Relaxed structures from a DFT study of these cases:
- an O dangling bond (backed by one Al) with F in place of the O near the interface of amorphous Al2O3 on monolayer WSe2
- an O dangling bond (backed by one Al) near the interface of amorphous Al2O3 on monolayer WSe2

They can include metastable forms and reference structures, such as a clean host or a free molecule. Learned potentials proposed many of the starting structures, and made any amorphous part.

A periodic cell (Al64FH7O99Se32W16), relaxed in HSE06+D3(BJ):
219
Lattice="13.1978 0 0 0 11.4296 0 0 0 19.3007" pbc="T T T"
Se 3.764 0.733 1.626
Se 7.068 0.738 1.644
Se 2.098 3.579 1.633
Se 5.411 3.575 1.644
Se 0.435 6.433 1.639
Se 3.756 6.42 1.606
Se 7.065 6.431 1.628
Se 2.102 9.289 1.615
Se 5.41 9.304 1.611
Se 8.713 9.309 1.636
Se 11.993 9.306 1.638
Se 0.458 0.719 1.688
Se 10.356 0.742 1.673
Se 8.707 3.596 1.672
Se 11.981 3.612 1.689
Se 10.344 6.459 1.675
W 3.749 2.632 3.293
W 7.058 2.634 3.311
W 10.351 2.647 3.332
W 0.461 2.654 3.312
W 2.109 5.485 3.277
W 5.404 5.49 3.281
W 8.698 5.5 3.317
W 11.995 5.504 3.323
W 0.451 8.344 3.278
W 3.76 8.327 3.252
W 7.052 8.344 3.27
W 10.354 8.361 3.307
W 2.134 11.192 3.28
W 5.409 11.206 3.281
W 8.701 11.205 3.307
W 12.003 11.196 3.313
Se 0.486 0.725 4.924
Se 3.764 0.724 4.942
Se 5.396 3.591 4.948
Se 0.468 6.443 4.941
Se 3.753 6.438 4.924
Se 7.036 6.456 4.942
Se 2.126 9.27 4.907
Se 5.389 9.287 4.912
Se 8.684 9.288 4.934
Se 7.045 0.723 4.952
Se 10.357 0.726 4.963
Se 2.114 3.6 4.956
Se 8.692 3.595 4.979
Se 12.01 3.599 4.98
Se 10.347 6.468 4.964
Se 12.016 9.295 4.954
H 1.501 8.12 7.126
H 1.754 11.223 7.15
H 9.584 6.268 7.441
O 12.374 0.645 7.692
H 7.483 8.554 7.737
O 7.001 9.391 7.802
O 9.747 10.299 7.769
O 1.524 10.576 7.824
O 1.445 2.232 7.911
Al 10.663 0.426 8.039
O 9.501 5.468 7.959
O 1.39 7.69 7.983
O 4.271 7.535 8.1
O 9.146 1.168 8.229
O 6.917 6.151 8.159
O 6.663 0.484 8.329
O 7.117 3.418 8.321
O 12.069 6.086 8.339
O 12.197 9.03 8.345
O 4.331 1.963 8.392
O 11.738 3.319 8.363
Al 8.075 10.917 8.384
Al 13.016 2.221 8.458
O 4.439 4.76 8.512
Al 5.356 8.965 8.487
O 4.266 10.335 8.602
Al 13.046 10.627 8.611
Al 5.421 3.324 8.693
Al 12.93 7.452 8.718
Al 10.98 4.808 8.837
Al 7.988 4.984 8.825
Al 5.407 6.334 8.889
Al 5.095 0.444 8.984
Al 2.784 7.369 9.032
Al 2.659 2.043 9.069
Al 8.305 2.368 9.111
Al 10.624 9.483 9.053
Al 2.497 10.316 9.373
O 9.362 3.732 9.541
O 11.401 11.065 9.645
O 2.343 5.885 9.834
O 5.957 8.042 9.823
O 9.832 8.242 9.895
O 2.76 0.514 10.013
O 0.777 10.128 10.035
O 8.425 10.504 10.111
O 0.002 1.762 10.222
Al 3.637 4.645 10.163
O 2.939 8.707 10.208
O 2.509 3.225 10.406
O 5.323 3.398 10.512
O 0.171 7.456 10.469
O 7.785 1.755 10.643
O 4.946 5.93 10.634
O 5.146 0.639 10.726
O 7.643 5.035 10.666
O 10.695 5.537 10.655
Al 12.001 0.752 11.145
Al 1.059 6.004 11.113
Al 8.598 8.987 11.129
Al 9.288 4.466 11.231
O 0.11 4.485 11.264
Al 10.75 7.281 11.29
Al 8.613 0.305 11.446
Al 0.036 9.234 11.379
Al 6.194 1.815 11.533
Al 0.949 2.821 11.493
Al 5.806 7.694 11.498
Al 6.049 4.765 11.563
Al 3.569 0.627 11.657
O 10.291 0.957 11.655
O 11.518 8.88 11.717
O 9.135 7.473 11.979
Al 3.047 8.693 11.997
O 6.962 8.951 12.012
O 10.493 3.504 12.154
Al 11.778 4.748 12.18
O 12.682 10.861 12.237
O 3.655 10.381 12.394
O 1.922 1.032 12.53
O 2.084 6.224 12.466
O 1.366 8.89 12.54
O 9.137 10.116 12.485
O 7.12 0.452 12.553
O 12.612 1.875 12.63
O 6.634 3.295 12.611
O 6.49 6.378 12.616
O 4.438 7.816 12.622
O 11.723 6.497 12.657
O 4.357 1.903 12.783
O 1.852 3.482 13.047
O 4.579 4.785 13.01
O 8.787 5.119 13.118
Al 10.894 10.034 13.069
Al 10.651 1.959 13.214
Al 8.148 6.759 13.151
Al 0.373 0.536 13.454
Al 7.427 9.675 13.595
Al 2.692 5.135 13.701
O 8.788 2.234 13.757
Al 7.961 3.767 13.803
O 12.277 4.309 13.83
Al 5.06 6.481 13.785
Al 2.793 1.989 13.87
Al 5.246 3.224 13.89
O 10.875 0.115 14.041
Al 7.581 1.023 14.137
Al 4.011 10.415 14.119
Al 11.865 7.107 14.283
O 7.952 8.056 14.331
Al 1.243 9.012 14.276
Al 0.549 3.587 14.356
O 11.043 8.732 14.372
O 5.641 9.995 14.599
O 0.561 10.591 14.687
O 3.387 0.493 14.845
O 1.006 1.897 14.833
O 6.631 4.319 14.829
O 3.634 6.217 14.816
O 2.944 9.138 14.818
O 7.995 10.89 14.775
O 6.206 1.832 14.903
O 3.729 3.227 14.925
O 0.274 7.69 14.924
O 11.055 2.356 14.967
O 1.468 4.937 15.02
Al 11.293 4.099 15.341
O 5.928 6.955 15.421
O 11.175 5.984 15.465
Al 10.708 0.693 15.716
O 9.594 4.193 16.085
Al 7.66 7.666 16.072
Al 10.64 8.992 16.114
O 12.885 3.634 16.25
Al 4.481 6.464 16.319
O 9.015 1.25 16.361
Al 5.842 10.184 16.373
O 12.32 0.564 16.534
Al 6.715 4.745 16.52
O 9.489 7.753 16.508
O 10.002 10.527 16.534
Al 0.267 10.612 16.506
Al 8.309 10.947 16.52
Al 3.288 0.568 16.614
Al 0.358 1.893 16.613
Al 3.108 9.003 16.631
Al 6.16 1.8 16.674
Al 3.725 3.529 16.681
Al 0.982 4.848 16.713
Al 9.779 5.98 16.731
Al 0.263 7.849 16.744
O 7.868 6.01 16.849
O 7.251 9.249 16.796
O 12.236 9.123 16.867
O 4.142 10.433 16.931
O 4.948 4.835 16.961
O 1.423 9.216 16.97
O 6.671 0.186 17.06
O 1.582 0.551 17.063
O 4.414 1.909 17.13
Al 9.021 2.843 17.057
O 7.221 3.143 17.24
O 2.163 3.716 17.328
O 3.846 7.657 17.32
O 0.488 6.321 17.44
O 10.613 5.652 18.211
H 11.552 5.846 18.219
F 10.101 2.661 18.342
O 13.02 2.329 18.388
H 12.071 2.539 18.456
H 0.029 1.675 19.078

A periodic cell (Al64H8O100Se32W16), relaxed in r2SCAN+rVV10:
220
Lattice="13.1978 0 0 0 11.4296 0 0 0 19.3007" pbc="T T T"
Se 3.909 6.572 1.542
Se 5.561 9.457 1.536
Se 0.625 0.868 1.61
Se 3.907 0.883 1.565
Se 7.221 0.893 1.569
Se 10.518 0.895 1.604
Se 2.252 3.731 1.576
Se 5.563 3.729 1.575
Se 8.859 3.751 1.608
Se 12.144 3.772 1.644
Se 0.594 6.592 1.584
Se 7.221 6.583 1.558
Se 10.508 6.619 1.617
Se 2.252 9.45 1.554
Se 8.87 9.462 1.563
Se 12.155 9.466 1.58
W 3.907 2.784 3.243
W 2.265 5.638 3.232
W 5.561 5.642 3.227
W 0.609 8.5 3.235
W 3.915 8.481 3.196
W 7.204 8.498 3.208
W 2.278 11.348 3.242
W 5.562 11.359 3.222
W 8.855 11.359 3.245
W 0.62 2.789 3.268
W 7.21 2.788 3.255
W 10.5 2.796 3.28
W 8.855 5.654 3.265
W 12.154 5.665 3.284
W 10.509 8.519 3.258
W 12.169 11.358 3.263
Se 0.636 0.877 4.91
Se 3.924 0.877 4.907
Se 7.2 0.875 4.91
Se 10.503 0.875 4.925
Se 2.271 3.746 4.924
Se 5.553 3.744 4.911
Se 8.844 3.747 4.94
Se 12.163 3.746 4.946
Se 0.626 6.597 4.911
Se 3.914 6.592 4.885
Se 7.192 6.614 4.901
Se 10.499 6.624 4.936
Se 2.288 9.422 4.878
Se 5.545 9.442 4.866
Se 8.829 9.445 4.888
Se 12.17 9.457 4.921
H 1.484 8.027 7.102
H 1.753 11.186 7.139
H 9.583 6.254 7.435
O 12.378 0.599 7.675
H 7.484 8.506 7.728
O 7.003 9.351 7.783
O 9.742 10.28 7.756
O 1.519 10.538 7.817
O 1.437 2.219 7.903
O 9.492 5.441 7.938
Al 10.659 0.415 8.04
O 1.375 7.662 7.991
O 6.902 6.13 8.134
O 4.261 7.51 8.107
O 9.129 1.142 8.223
O 6.646 0.452 8.308
O 11.689 3.243 8.345
O 7.099 3.394 8.314
O 12.073 6.013 8.338
O 12.174 8.981 8.335
O 4.315 1.934 8.396
Al 13.005 2.179 8.446
Al 8.064 10.885 8.363
O 4.423 4.736 8.524
Al 5.359 8.937 8.488
O 4.255 10.301 8.606
Al 13.036 10.577 8.595
Al 5.404 3.296 8.697
Al 12.909 7.402 8.713
Al 10.954 4.75 8.831
Al 7.975 4.964 8.81
Al 5.398 6.306 8.888
Al 5.085 0.414 8.984
Al 2.772 7.334 9.036
Al 10.602 9.447 9.043
Al 2.642 2.012 9.073
Al 8.284 2.339 9.108
Al 2.483 10.279 9.374
O 9.342 3.705 9.534
O 11.386 11.032 9.64
O 2.326 5.851 9.842
O 5.97 8.016 9.826
O 9.792 8.204 9.876
O 2.732 0.48 10.018
O 0.757 10.084 10.031
O 8.384 10.475 10.102
O 13.183 1.726 10.218
Al 3.624 4.614 10.184
O 2.924 8.669 10.218
O 2.495 3.188 10.421
O 5.308 3.376 10.526
O 0.141 7.421 10.468
O 7.756 1.737 10.646
O 4.937 5.916 10.646
O 5.125 0.616 10.728
O 7.62 5.018 10.66
O 10.667 5.5 10.652
Al 11.976 0.713 11.14
Al 1.029 5.97 11.111
Al 8.545 8.951 11.116
Al 9.253 4.427 11.238
O 0.084 4.445 11.255
Al 10.716 7.247 11.279
Al 8.575 0.273 11.445
Al 0.007 9.199 11.381
Al 0.927 2.784 11.498
Al 5.772 7.651 11.502
Al 6.163 1.803 11.55
Al 6.044 4.738 11.586
Al 3.546 0.592 11.664
O 10.261 0.914 11.653
O 11.48 8.848 11.706
O 9.1 7.445 11.976
Al 3.016 8.651 12.008
O 6.918 8.918 12.029
O 10.463 3.461 12.154
Al 11.748 4.712 12.169
O 12.657 10.823 12.241
O 3.631 10.343 12.406
O 1.897 0.991 12.545
O 2.048 6.202 12.475
O 9.094 10.078 12.487
O 7.081 0.421 12.561
O 12.582 1.837 12.638
O 6.626 3.28 12.648
O 6.466 6.344 12.643
O 4.407 7.78 12.642
O 1.333 8.854 12.552
O 11.696 6.466 12.653
O 4.336 1.875 12.798
O 4.538 4.758 13.026
O 1.821 3.449 13.058
O 8.773 5.094 13.127
Al 10.854 9.992 13.07
Al 10.615 1.911 13.219
Al 8.128 6.732 13.165
Al 0.341 0.494 13.473
Al 7.396 9.643 13.61
Al 2.664 5.104 13.706
O 8.758 2.19 13.778
O 12.247 4.28 13.824
Al 5.031 6.459 13.812
Al 2.766 1.95 13.892
Al 5.225 3.204 13.917
Al 7.978 3.758 13.898
O 10.838 0.071 14.051
Al 7.537 0.99 14.147
Al 3.981 10.371 14.137
Al 11.841 7.061 14.286
Al 1.211 8.966 14.292
Al 0.513 3.548 14.367
O 7.925 8.022 14.358
O 11.006 8.682 14.375
O 5.611 9.95 14.629
O 0.523 10.544 14.71
O 3.595 6.189 14.835
O 2.911 9.096 14.849
O 7.962 10.861 14.797
O 3.364 0.452 14.869
O 6.17 1.802 14.934
O 0.974 1.861 14.854
O 6.582 4.307 14.864
O 0.246 7.638 14.947
O 11.017 2.315 14.976
O 3.692 3.195 14.953
O 1.44 4.907 15.031
Al 11.244 4.056 15.32
O 11.133 5.942 15.473
O 5.877 6.951 15.461
Al 10.676 0.648 15.735
O 9.441 4.172 15.92
Al 7.6 7.633 16.099
Al 10.601 8.942 16.12
O 12.834 3.612 16.241
Al 4.428 6.43 16.349
O 8.995 1.201 16.413
Al 5.802 10.143 16.41
O 12.282 0.525 16.545
O 9.448 7.702 16.533
O 9.966 10.474 16.543
Al 0.231 10.575 16.54
Al 3.251 0.52 16.642
Al 6.657 4.699 16.568
Al 8.275 10.908 16.55
Al 6.118 1.763 16.709
Al 0.322 1.858 16.654
Al 3.656 3.481 16.713
Al 0.922 4.817 16.706
Al 9.693 5.929 16.671
Al 3.064 8.961 16.667
Al 0.222 7.807 16.772
O 7.219 9.214 16.833
O 7.806 5.975 16.889
O 12.189 9.071 16.887
Al 9.004 2.82 17.022
O 4.881 4.793 16.997
O 1.379 9.172 17.01
O 4.104 10.386 16.971
O 6.632 0.149 17.089
O 1.547 0.502 17.078
O 4.367 1.873 17.164
O 7.19 3.104 17.265
O 2.059 3.627 17.346
O 3.775 7.602 17.369
O 0.411 6.268 17.472
O 10.539 5.464 18.145
O 10.279 2.859 18.221
H 11.445 5.793 18.209
O 12.838 2.182 18.395
H 11.838 2.376 18.35
H 10.468 3.82 18.389
H 0.043 2.892 18.913
